First-principles data

MACE-MPA-0 (machine-learned potential) predicts that TaScBa2O6 in P4/mmm, #123 has an elastic constant C44 of 91.97 GPa, a Poisson's ratio (Hill average) of 0.237, a longitudinal speed of sound in a polycrystal of 6.227 km/s, a transverse speed of sound in a polycrystal of 3.654 km/s and an elastic Debye temperature of 495.5 K.
PET-MAD-S 1.6 (machine-learned potential) predicts that La2CuN2 in I4/mmm, #139 has an elastic constant C44 of 32.24 GPa, a Poisson's ratio (Hill average) of 0.300, a longitudinal speed of sound in a polycrystal of 4.875 km/s, a transverse speed of sound in a polycrystal of 2.606 km/s and an elastic Debye temperature of 335.4 K.
PET-MAD-S 1.6 (machine-learned potential) gives Al9RhMo2 in P312, #149 an elastic constant C44 of 89.14 GPa, a Poisson's ratio (Hill average) of 0.246, a longitudinal speed of sound in a polycrystal of 6.607 km/s, a transverse speed of sound in a polycrystal of 3.836 km/s and an elastic Debye temperature of 514.1 K.
MACE-MPA-0 (machine-learned potential) predicts that PtFe2Mn in I4/mmm, #139 (remark: not the ground state; doubtful: it relaxed to a cell whose proportions differ from the given one's by over 8%) has an elastic constant C44 of 105.3 GPa, a Poisson's ratio (Hill average) of 0.281, a longitudinal speed of sound in a polycrystal of 4.647 km/s, a transverse speed of sound in a polycrystal of 2.566 km/s and an elastic Debye temperature of 362.0 K.
PET-MAD-S 1.6 (machine-learned potential) predicts that MgLaCuAu in R3m has an elastic constant C44 of 22.17 GPa, a Poisson's ratio (Hill average) of 0.353, a longitudinal speed of sound in a polycrystal of 3.477 km/s, a transverse speed of sound in a polycrystal of 1.656 km/s and an elastic Debye temperature of 197.4 K.
MACE-MPA-0 (machine-learned potential) predicts that PtLaAl in P4/nmm, #129 has an elastic constant C44 of 20.60 GPa, a Poisson's ratio (Hill average) of 0.384, a longitudinal speed of sound in a polycrystal of 3.505 km/s, a transverse speed of sound in a polycrystal of 1.522 km/s and an elastic Debye temperature of 182.1 K.
DFT (PBEsol) predicts that ZrNbMoIr in F-43m has an elastic constant C44 of 82.42 GPa, a Drude plasma energy (mean over directions) of 3.676 eV, a resistivity times mean free path, ρλ (mean over directions) of 19.77 10⁻¹⁶ Ω m², a Poisson's ratio (Hill average) of 0.307, a longitudinal speed of sound in a polycrystal of 5.537 km/s and a transverse speed of sound in a polycrystal of 2.921 km/s.
PET-OMat-S (machine-learned potential) predicts that Ca2YS3 in P-3m1 has an elastic constant C44 of 55.22 GPa, a Poisson's ratio (Hill average) of 0.231, a longitudinal speed of sound in a polycrystal of 6.226 km/s, a transverse speed of sound in a polycrystal of 3.683 km/s and an elastic Debye temperature of 431.0 K.
PET-OMAD-S (machine-learned potential) predicts that MgCs2Br4 in I4/mmm, #139 has an elastic constant C44 of 3.96 GPa, a Poisson's ratio (Hill average) of 0.306, a longitudinal speed of sound in a polycrystal of 2.594 km/s, a transverse speed of sound in a polycrystal of 1.371 km/s and an elastic Debye temperature of 138.7 K.
PET-OMAD-S (machine-learned potential) predicts that Sn4STe3 in R-3m, #166 has an elastic constant C44 of 44.51 GPa, a Poisson's ratio (Hill average) of 0.291, a longitudinal speed of sound in a polycrystal of 3.495 km/s, a transverse speed of sound in a polycrystal of 1.899 km/s and an elastic Debye temperature of 205.4 K.
hybrid DFT (HSE06) predicts that AlScBa in I4/mmm, #139 has an elastic constant C44 of 14.81 GPa, a Poisson's ratio (Hill average) of 0.214, a longitudinal speed of sound in a polycrystal of 4.142 km/s, a transverse speed of sound in a polycrystal of 2.497 km/s and an elastic Debye temperature of 256.2 K.
PET-OMat-S (machine-learned potential) gives Al3Cu2La in P6/mmm, #191 an elastic constant C44 of 71.46 GPa, a Poisson's ratio (Hill average) of 0.233, a longitudinal speed of sound in a polycrystal of 5.517 km/s, a transverse speed of sound in a polycrystal of 3.256 km/s and an elastic Debye temperature of 411.1 K.
DFT (PBEsol) gives InCo7 in Fm-3m, #225 an elastic constant C44 of 114.2 GPa, a largest spin moment on one atom of 1.683 μB, a Poisson's ratio (Hill average) of 0.330, a longitudinal speed of sound in a polycrystal of 5.584 km/s, a transverse speed of sound in a polycrystal of 2.814 km/s and an elastic Debye temperature of 416.1 K.
DFT (PBEsol) gives Ba2ZrS2Te2 in I4/mmm an elastic constant C44 of 13.63 GPa, a Poisson's ratio (Hill average) of 0.283, a longitudinal speed of sound in a polycrystal of 3.961 km/s, a transverse speed of sound in a polycrystal of 2.177 km/s and an elastic Debye temperature of 231.4 K.
DFT (PBEsol) predicts that AgIrTi2 in P4/mmm, #123 has an elastic constant C44 of 76.30 GPa.
PET-OMAD-S (machine-learned potential) predicts that Rh3Hf2Sc in P4/mmm, #123 (remark: doubtful: it relaxed to a cell whose proportions differ from the given one's by over 8%) has an elastic constant C44 of 58.46 GPa and a Poisson's ratio (Hill average) of 0.414.
PET-OMAD-S (machine-learned potential) predicts that SnInZn2Pd4 in P4/mmm, #123 has an elastic constant C44 of 58.89 GPa, a Poisson's ratio (Hill average) of 0.399, a longitudinal speed of sound in a polycrystal of 4.125 km/s, a transverse speed of sound in a polycrystal of 1.690 km/s and an elastic Debye temperature of 228.2 K.
MACE-MPA-0 (machine-learned potential) gives Pb3Cd2S3Te2 in R3m an elastic constant C44 of 19.49 GPa, a Poisson's ratio (Hill average) of 0.407, a longitudinal speed of sound in a polycrystal of 2.907 km/s, a transverse speed of sound in a polycrystal of 1.151 km/s and an elastic Debye temperature of 128.6 K.
PET-MAD-S 1.6 (machine-learned potential) predicts that CaAg2Se2 in P-3m1 has an elastic constant C44 of 20.42 GPa, a Poisson's ratio (Hill average) of 0.330, a longitudinal speed of sound in a polycrystal of 3.758 km/s, a transverse speed of sound in a polycrystal of 1.893 km/s and an elastic Debye temperature of 221.2 K.
PET-MAD-S 1.6 (machine-learned potential) gives AlIn5P4As2 in P3m1, #156 an elastic constant C44 of 24.94 GPa, a Poisson's ratio (Hill average) of 0.287, a Vickers hardness (empirical estimate) of 4.405 GPa, a longitudinal speed of sound in a polycrystal of 4.572 km/s, a transverse speed of sound in a polycrystal of 2.499 km/s and an elastic Debye temperature of 280.4 K.
PET-OMat-S (machine-learned potential) gives Hf4SnPbAs6 in I-42m an elastic constant C44 of 35.82 GPa, a Poisson's ratio (Hill average) of 0.287, a longitudinal speed of sound in a polycrystal of 4.117 km/s, a transverse speed of sound in a polycrystal of 2.248 km/s and an elastic Debye temperature of 271.5 K.
PET-OMat-S (machine-learned potential) gives SnInPdBa in R3m, #160 an elastic constant C44 of 20.46 GPa, a Poisson's ratio (Hill average) of 0.318, a longitudinal speed of sound in a polycrystal of 3.194 km/s, a transverse speed of sound in a polycrystal of 1.651 km/s and an elastic Debye temperature of 176.8 K.
DFT-LDA predicts that PbHgO3 in R3c, #161 has an elastic constant C44 of 40.03 GPa, a highest zone-centre vibration of the computed cell of 559.9 cm⁻¹, a Poisson's ratio (Hill average) of 0.357, a longitudinal speed of sound in a polycrystal of 4.180 km/s, a transverse speed of sound in a polycrystal of 1.972 km/s and an elastic Debye temperature of 275.4 K.
PET-OMat-S (machine-learned potential) predicts that HfZr3Ni2 in P4mm has an elastic constant C44 of 42.70 GPa, a Poisson's ratio (Hill average) of 0.357, a longitudinal speed of sound in a polycrystal of 4.396 km/s, a transverse speed of sound in a polycrystal of 2.072 km/s and an elastic Debye temperature of 263.0 K.
PET-OMAD-S (machine-learned potential) predicts that Tl2AsBi in I-42d has an elastic constant C44 of 17.54 GPa, a Poisson's ratio (Hill average) of 0.353, a longitudinal speed of sound in a polycrystal of 2.553 km/s, a transverse speed of sound in a polycrystal of 1.215 km/s and an elastic Debye temperature of 124.6 K.
MACE-MPA-0 (machine-learned potential) predicts that Zn2Cd3S3Se2 in R3m has an elastic constant C44 of 13.33 GPa, a Poisson's ratio (Hill average) of 0.345, a longitudinal speed of sound in a polycrystal of 3.870 km/s, a transverse speed of sound in a polycrystal of 1.882 km/s and an elastic Debye temperature of 214.7 K.
DFT (PBEsol) predicts that CsSr2SbO in P4/mmm has an elastic constant C44 of 13.66 GPa, a Poisson's ratio (Hill average) of 0.266, a longitudinal speed of sound in a polycrystal of 3.728 km/s, a transverse speed of sound in a polycrystal of 2.106 km/s and an elastic Debye temperature of 226.2 K.
SevenNet-0 (machine-learned potential) predicts that Pt7Ni2 in P-31m has an elastic constant C44 of 42.52 GPa, a Poisson's ratio (Hill average) of 0.382, a longitudinal speed of sound in a polycrystal of 3.944 km/s, a transverse speed of sound in a polycrystal of 1.726 km/s and an elastic Debye temperature of 236.4 K.
DFT (r2SCAN) predicts that Au2Ca2AsP in P3m1, #156 (remark: doubtful) has an elastic constant C44 of 26.81 GPa, a Poisson's ratio (Hill average) of 0.289, a longitudinal speed of sound in a polycrystal of 4.038 km/s, a transverse speed of sound in a polycrystal of 2.201 km/s and an elastic Debye temperature of 262.4 K.
hybrid DFT (HSE06) gives NiPtBr6 in R-3 (remark: not the ground state) an elastic constant C44 of 23.72 GPa, a largest spin moment on one atom of 1.634 μB, a Poisson's ratio (Hill average) of 0.254, a longitudinal speed of sound in a polycrystal of 3.169 km/s, a transverse speed of sound in a polycrystal of 1.819 km/s and an elastic Debye temperature of 205.2 K.
PET-OMAD-S (machine-learned potential) predicts that MoGeSi in I4mm, #107 has an elastic constant C44 of 142.5 GPa, a Poisson's ratio (Hill average) of 0.196, a longitudinal speed of sound in a polycrystal of 6.952 km/s, a transverse speed of sound in a polycrystal of 4.276 km/s and an elastic Debye temperature of 582.4 K.
DFT (PBEsol) predicts that K4InIBr4 in I4/m has an elastic constant C44 of 4.09 GPa, a highest zone-centre vibration of the computed cell of 127.8 cm⁻¹, an energy of mixing from K4InBr5 and K4InI5 in the I4/m structure of 3.433 meV/atom, a Poisson's ratio (Hill average) of 0.298, a longitudinal speed of sound in a polycrystal of 2.790 km/s and a transverse speed of sound in a polycrystal of 1.496 km/s.